First-principles data

PBEsol ΔSCF on r2SCAN+rVV10 geometries gives a C atom (in C9H17N2Zr; bonded to H, 2 C and Zr; one of 5 alike) of the adsorbed product of the step O-H* + ZrCp(NMe2)3 → O-Zr(C5H5)(NMe2)2* + HNMe2 on hydroxylated hexagonal La₂O₃(0001) with a surface OH concentration of 10.0 × 10¹⁴ cm⁻² (coverage 0.83 per nm²) (remark: its lab check passed, but had no case like this; one of several forms of this termination; the surface is metastable, as it has a lower form; the product may have lower forms; a little less sure, as it converged slowly) a core-level C 1s binding energy (from the vacuum level of the adsorbate-free surface, calibrated to one measured line) of 288.45 eV.

r2SCAN ΔSCF on r2SCAN+rVV10 geometries predicts that a C atom (in C2H6In; bonded to 3 H and In; one of 2 alike) of reacted InMe3 (split into C2H6In (on O) and CH3 (on Al)) on am-Al₂O₃ with a surface OH concentration of 7.2 per nm² (coverage 0.90 per nm²) (remark: its lab check passed, but had no case like this; one small patch, and a learned potential made the glass; the surface is metastable, as it has a lower form; other products may be lower) has a core-level C 1s binding energy (from the vacuum level of the adsorbate-free surface, calibrated to one measured line) of 288.51 eV.